DFT results

the Si-terminated CoSi2(111)/Ru(0001) coincidence interface containing interstitial N (one solute atom per 0.86 nm², matched at 7:13 surface cells, rotated by 5.2°, Ru strained by 2% and 2%) was studied in PBEsol (remark: not checked against measurements; an idealized interface, with no sites tried inside the Ru; it has slipped into the other material's first layer), where its segregation energy from its most stable form, which pushes one Co off its site into an interstice, in bulk CoSi2 (negative if bound) (most stable site) equals -0.67 eV.
Within RPBE, interstitial C at the coincidence interface of Si-terminated CoSi2(111) with β-Si3N4(0001) (one solute atom per 0.49 nm², matched at 4:1 surface cells, rotated by 0°, Si3N4 strained by -1.2% and -1.2%) (remark: not checked against measurements; an idealized interface, with no sites tried inside the Si3N4; it's nearly two separate defects in one place; depends on the coverage, as the cell is narrow) is found to have a segregation energy from its most stable form, which pushes one Co off its site into an interstice, in bulk CoSi2 (negative if bound) (most stable site) of -0.92 eV.
interstitial N at the coincidence interface of Si-terminated CoSi2(111) with two sheets of graphene (most stable interstitial site that displaces no host atom, one solute atom per 1.10 nm², matched at 3:7 surface cells, rotated by 10.9°, graphene strained by 0.1% and 0.1%) was studied in r²SCAN+rVV10 (remark: not checked against measurements; an idealized interface, with no sites tried inside the graphene), where its segregation energy from its most stable form, which pushes one Co off its site into an interstice, in bulk CoSi2 (negative if bound) equals -0.82 eV.